DFT results

Experiment gives undoped ZnTiO3 (R-3) a band gap of 3.1 eV. When a substitutional Re impurity at the Zn site in ilmenite-type ZnTiO3 (R-3, #148) (1 in 8) is calculated with LC-ωPBE (remark: doubtful), the calculated largest energy gap near the Fermi level is 2.591 eV.
We ran HSE12 on a sheet of Nb2Mo2O11 (R-3m) (2 layers) and found that its CBM depth below vacuum is 6.05 eV.
When Se substituting for Br in Sr4BiTe2Br (I4/mmm) (1 in 4) is calculated with DFT (r2SCAN) (remark: doubtful), the net spin magnetization integrated over the cell is 0.204 μ_B and the largest on-site spin moment is 0.085 μ_B.
When TaTe2Br2 (C2/m, #12) is calculated with HISS, the mean density of states in a window of roughly ±0.2 eV centred on EF is 0.257 states/eV per atom.
When a substitutional Ir impurity at the Pd site in Co3Pd (P4/mmm, #123) (1 in 8) is calculated with PBEsol+DMFT, the maximum long-time d-shell magnetic moment in the paramagnetic phase is 1.139 μ_B and the maximum equal-time d-shell moment is 1.733 μ_B.
We ran LAK on δ-LiAlO2 (110) (5.5 Å film) (remark: doubtful: it includes the strain energy of another functional's geometry) and found that its surface energy per unit area is 2.06 J m-2.
When a substitutional S impurity at the P site (site 1 of 3) in ordered InP0.375As0.25Sb0.375 (Cm, #8) (1 in 9) is calculated with DFT (PBEsol) (remark: doubtful), the substitution energy is -0.31 eV.
In the lab, DyRh2Si2 (I4/mmm) shows an ordered moment of 9.9 μB (for Dy, neutron diffraction). We ran MGGAC on DyRh2Si2 (I4/mmm, #139) and found that its mean density of states in a window of roughly ±0.2 eV centred on EF is 0.605 states/eV per atom, its electron spin polarization in an energy window around EF is -34.62 % and its largest on-site spin moment is 4.691 μ_B.
We ran DFT (r2SCAN) on a (110) slab of MgZrNi2 (about 9 Å thick) and found that its mean density of states in a window of roughly ±0.2 eV centred on EF is 0.673 states/eV per atom.
We ran DFT (PBEsol) on KNaZnSe2 (C2/c, #15) (remark: without LO-TO splitting) and found that its maximum zone-center phonon frequency (no LO-TO splitting) is 234 1/cm.
We ran hybrid DFT (HSE06) on the (11-20) surface of Sc4Pt2AuAg (R-3m) (11.7 Å film) and found that its WF is 3.63 eV.
When CoNiCu5 (C2/c, #15) is calculated with MACE-MPA-0 (machine-learned potential), the aggregate shear-wave velocity VS is 2.554 km/s and the elastic-constant Debye temperature TD is 375.7 K.
When neutral antisite Ge on the Ag sublattice (10-fold site) in Ag5Ge2O6 (P-31m, #162) (39-atom cell) is calculated with DFT (r2SCAN), the maximum host-atom displacement is 0.104 Å.
We ran DFT (LDA) on ordered Sr0.5Ca0.5AuZn (11-20) (P-3m1, #164) (11.3 Å film) and found that its mean density of states in a window of roughly ±0.2 eV centred on EF is 0.522 states/eV per atom.
We ran DFT (r2SCAN) on Ti2Pd2Sn (0001) (R-3m, #166) (14.2 Å film) and found that its surface energy per unit area is 1.81 J m-2.
When Ni6Au2Sn7Pb5 (Pm, #6) is calculated with WC (remark: doubtful: it includes the strain energy of another functional's geometry), the mixing enthalpy with respect to R-3m Ni3AuSn6 and R-3m Ni3AuPb6 is 15.38 meV atom⁻¹.
We ran DFT (r2SCAN) on a substitutional Ge impurity at the In site in Y6PtIn2 (P-62m, #189) (1 in 6) and found that its substitution energy is -0.57 eV.
When La3Bi2S (P-3m1) is calculated with DFT (PBEsol), the mean density of states in a window of roughly ±0.2 eV centred on EF is 0.395 states/eV per atom, the VRH shear modulus G is 32.82 GPa, the polycrystalline Young's modulus (Hill) is 83.63 GPa, the elastic modulus C11 is 102.9 GPa, the elastic modulus C12 is 33.99 GPa and the elastic modulus C13 is 49.05 GPa.
We ran PET-OMAD-S (machine-learned potential) on CaNiO3 (11-20) (R-3c, #167) (5.3 Å film) and found that its surface energy per unit area is 0.86 J m-2.
When the (100) surface of WTiSiGe3 (C2) (4.2 Å film) is calculated with r2SCAN+SOC, the mean density of states in a window of roughly ±0.2 eV centred on EF is 0.501 states/eV per atom.
When a substitutional Ge impurity at the Sn site in PdAgSn4 (P4/mmm, #123) (1 in 16) is calculated with DFT (r2SCAN), the mean density of states in a window of roughly ±0.4 eV centred on EF is 0.443 states/eV per atom.
We ran DFT (PBEsol) on LaGa2Ge2 (P-3m1, #164) and found that its K0 is 70 GPa.
When a substitutional Al impurity at the Li site (site 1 of 3) in Li7TaO6 (R3, #146) (1 in 14) is calculated with DFT (r2SCAN) (remark: doubtful: two programs disagree under PBEsol), the largest on-site spin moment is 1.233 μ_B.
When BiSbSe4 (P-1, #2) is calculated with rev-vdW-DF2, the calculated energy gap is 0.45 eV.
We ran r2SCAN+rVV10 on Cr2Rh3Pt4 (001) (C2/m, #12) (22.9 Å film) (remark: not the ground state; doubtful) and found that its WF is 4.74 eV.
We ran hybrid DFT (HSE06) on Pd5ZnBi (P4/mmm, #123) and found that its mean density of states in a window of roughly ±0.4 eV centred on EF is 0.316 states/eV per atom.
We ran hybrid DFT (HSE06) on a (001) slab of Ag4Cu (about 11 Å thick ({103} on the underlying tetragonal axes), with Pd for the outermost Ag) and found that its WF is 4.65 eV.
We ran hybrid DFT (HSE06) on Au substituting for Pt (site 1 of 3) in La2Pt4Al3Si (P-4m2) (1 in 16) and found that its mean density of states in a window of roughly ±0.4 eV centred on EF is 0.474 states/eV per atom.
When TiNi5Cu2 (100) (I4/mmm, #139) (5.4 Å film) is calculated with DFT (r2SCAN), the surface energy per unit area is 2.39 J m-2.
When a neutral Ca vacancy defect in Ca2MgCu2 (P-3m1, #164) (30-atom cell) is calculated with r2SCAN+rVV10, the mean density of states in a window of roughly ±0.4 eV centred on EF is 0.604 states/eV per atom.
When a neutral Zn vacancy in HfRh2Zn (P4/mmm) (32-atom cell, from the pure elements) is calculated with hybrid DFT (HSE06) (remark: doubtful: it includes the strain energy of another functional's geometry), the defect formation enthalpy ΔHf is 2.47 eV.
We ran hybrid DFT (HSE06) on Au substituting for Cu (5-fold site) in La2PdCu3Zn4 (P-4m2) (1 in 12) (remark: doubtful: it relaxed to a cell whose proportions differ from the given one's by over 8%) and found that its mean density of states in a window of roughly ±0.4 eV centred on EF is 0.533 states/eV per atom.